First-principles data

Calculations on the surface reaction CCHC(C)O(ads) + O(ads) → CCC(C)O(ads) + OH(ads) on Mo(110) with optB88-vdW//rev-vdW-DF2 (remark: the same calculation in rev-vdW-DF2 missed its lab check) yield a transition-state energy relative to the separately adsorbed reactants of 2.19 eV. With rev-vdW-DF2, we obtain for the surface reaction CH3NC(CH3)NCH2(ads) + O(ads) → CH3NC(CH3)NCH(ads) + OH(ads) on Ru(10-11) (remark: this method missed its lab check) a transition-state energy relative to the separately adsorbed reactants of 1.32 eV.